DFT results

[r2SCAN] an extra Zr atom in hydrogenated amorphous silicon nitride (SiN:H) with 20% H, charge +2, Fermi level at mid-gap, mean over cells' lowest sites (remark: not checked against measurements; the glass is a bond-switching model): formation energy in the Zr-rich limit (bulk Zr reference) = 0.27 eV, formation energy with μ_Zr set to the energy of an isolated Zr atom = -5.40 eV
[r2SCAN+rVV10 on rescaled r2SCAN geometries] titanium aluminum carbide (Ti2AlC) (P63/mmc, hexagonal), one P atom captured by the C monovacancy, P adjacent to 6 Ti, relative to the defect-free crystal and gas-phase P2, pure C as reservoir for the removed C (remark: not checked against measurements): dissolution energy neglecting zero-point vibrations = 0.03 eV, ΔE_sol (with r2SCAN ZPE correction) = 0.09 eV
[r2SCAN] WSi2 (I4/mmm), Cd on W's site, rich limits set by the pure elements or spontaneous vacancies, ignoring other compounds (remark: not checked against measurements; may not be converged with the cell's size): solution energy of Cd under W-rich conditions, relative to bulk Cd = 5.07 eV, solution energy of Cd under Si-rich conditions, relative to bulk Cd = 4.13 eV
[r2SCAN] Ir atom dissolved interstitially in amorphous ZrSiO4, in charge state +1, EF = (E_VBM + E_CBM)/2, averaged over the most favourable site per cell (remark: not checked against measurements; a learned potential made the glass): formation energy in the Ir-rich limit (bulk Ir reference) = 2.76 eV, formation energy with μ_Ir set to the energy of an isolated Ir atom = -4.34 eV
[PBEsol on r2SCAN geometries] Sn atom dissolved interstitially in amorphous Ta3N5, in charge state +3, EF = (E_VBM + E_CBM)/2, averaged over the most favourable site per cell (remark: not checked against measurements; a learned potential made the glass; charge or spin leaves the guest in some cells): formation energy in the Sn-rich limit (bulk Sn reference) = -1.08 eV, formation energy with μ_Sn set to the energy of an isolated Sn atom = -4.64 eV
[PBEsol on r2SCAN geometries] NbSi2 (P6222), Cr on Nb's site, rich limits set by the pure elements or spontaneous vacancies, ignoring other compounds (remark: not checked against measurements): solution energy of Cr under Nb-rich conditions, relative to bulk Cr = 1.29 eV, solution energy of Cr under Si-rich conditions, relative to bulk Cr = -0.69 eV
[RPBE on r2SCAN geometries] ScAl (Pm-3m), Sb on Sc's site, rich limits set by the pure elements or spontaneous vacancies, ignoring other compounds (remark: not checked against measurements; may not be converged with the cell's size): solution energy of Sb under Sc-rich conditions, relative to bulk Sb = 1.77 eV, solution energy of Sb under Al-rich conditions, relative to bulk Sb = 0.90 eV
[PBEsol on rescaled r2SCAN geometries] WC (P-6m2), interstitial Cl, most stable site, Cl taken from Cl2 gas (remark: not checked against measurements; the small cell strains the interstitial, raising its energy): dissolution energy neglecting zero-point vibrations = 8.18 eV, ΔE_sol (with r2SCAN ZPE correction) = 8.24 eV
[RPBE on r2SCAN geometries] Si atom dissolved interstitially in amorphous W64B20N16, starting positions at the largest voids, after relaxation, mean over sites (remark: not checked against measurements; a learned potential made the glass): formation energy in the Si-rich limit (bulk Si reference) = 0.05 eV
[RPBE on r2SCAN geometries] Mo3Si (Pm-3n), Os on Mo's site, rich limits set by the pure elements or spontaneous vacancies, ignoring other compounds (remark: not checked against measurements): solution energy of Os under Mo-rich conditions, relative to bulk Os = 0.86 eV, solution energy of Os under Si-rich conditions, relative to bulk Os = 0.45 eV
[RPBE on r2SCAN geometries] RhAl (Pm-3m), K on Al's site, rich limits set by the pure elements or spontaneous vacancies, ignoring other compounds (remark: not checked against measurements): solution energy of K under Rh-rich conditions, relative to bulk K = 3.69 eV, solution energy of K under Al-rich conditions, relative to bulk K = 5.27 eV
[RPBE on r2SCAN geometries] In atom dissolved interstitially in amorphous Pd80Si20, starting positions at the largest voids, after relaxation, mean over sites (remark: not checked against measurements; a learned potential made the glass): formation energy in the In-rich limit (bulk In reference) = -0.46 eV, E_sol(TS) of the lowest-barrier hop, ref. bulk In = 0.36 eV
[r2SCAN on r2SCAN+rVV10 geometries] boron-doped amorphous silica (4 B per 15 Si, Si30B8O72 supercell), one CO2 molecule, most favorable site in one cell, center to nearest glass atom 2.67 Å before insertion, shortest contact after insertion 2.75 Å for O–B (remark: not checked against measurements; the glass is a bond-switching model; a lower site may be missing): E_sol (vs. free gas, < 0 if bound) = -0.15 eV
[r2SCAN+rVV10 on r2SCAN geometries] Ir atom dissolved interstitially in amorphous Ta3N5, in charge state -1, EF = (E_VBM + E_CBM)/2, averaged over the most favourable site per cell (remark: not checked against measurements; a learned potential made the glass; charge or spin leaves the guest in some cells): formation energy in the Ir-rich limit (bulk Ir reference) = 1.20 eV, formation energy with μ_Ir set to the energy of an isolated Ir atom = -6.38 eV
[optB86b-vdW on r2SCAN geometries] vanadium nitride (V2N) (P-31m, trigonal), Ga at the N position (Ga(N)), lowest-energy inequivalent site (remark: not checked against measurements): solution energy of Ga relative to bulk Ga and N2 = 6.84 eV
[RPBE on r2SCAN geometries] intermetallic OsAl (Pm-3m, cubic), Sn at the Os position (Sn(Os)) (remark: not checked against measurements): solution energy of Sn relative to bulk Sn and bulk Os = 1.37 eV
[r2SCAN] Ni2Si (Pnma), Pd on Si's site (remark: not checked against measurements): solution energy of Pd relative to bulk Pd and bulk Si = 1.94 eV
[r2SCAN] IrO2 (P42/mnm), Fe on O's site, rich limits set by the pure elements or spontaneous vacancies, ignoring other compounds (remark: not checked against measurements): solution energy of Fe under Ir-rich conditions, relative to bulk Fe = 2.82 eV, solution energy of Fe under O-rich conditions, relative to bulk Fe = 4.25 eV
[r2SCAN] Hf atom dissolved interstitially in amorphous Ti47N33O20, starting positions at the largest voids, after relaxation, mean over sites (remark: not checked against measurements; a learned potential made the glass): formation energy in the Hf-rich limit (bulk Hf reference) = -0.62 eV
[PBEsol on r2SCAN geometries] nickel silicide (Ni3Si) (Pm-3m, cubic), vanadium at an interstitial site (remark: not checked against measurements; it pushes an atom of Ni off its site): V defect formation energy (reference: elemental bulk V) = 4.06 eV
[PBEsol on r2SCAN geometries] cobalt silicide (CoSi2) (Fm-3m, cubic), Re at the Si position (Re(Si)), chemical potentials bounded by the elemental phases or spontaneous vacancy formation, competing compounds not considered (remark: not checked against measurements): solution energy of Re under Co-rich conditions, relative to bulk Re = 0.16 eV, solution energy of Re under Si-rich conditions, relative to bulk Re = 1.03 eV
[HSE06 on r2SCAN geometries] extra Be atom in organosilicate glass (SiCOH) with CH2 as a quarter of its bridges, in charge state +1, EF = (E_VBM + E_CBM)/2, averaged over the most favourable site per cell (remark: not checked against measurements; the glass is a bond-switching model): formation energy with μ_Be set to the energy of an isolated Be atom = -1.72 eV
[r2SCAN+rVV10] Al3O3N (amorphous), one Ne atom, most favorable site in one cell, center to nearest glass atom 2.22 Å before insertion, shortest contact after insertion 2.39 Å for Ne–O (remark: not checked against measurements; a learned potential made the glass): E_sol (vs. free gas, < 0 if bound) = 0.61 eV, ZPE correction to the solution energy = 0.04 eV
[RPBE on r2SCAN geometries] tantalum nitride (Ta4N3) (I4/mmm, tetragonal), Cu at the N position (Cu(N)), B1-derived structure with ordered vacancies, energetically preferred inequivalent site (remark: not checked against measurements): solution energy of Cu relative to bulk Cu and N2 = 4.96 eV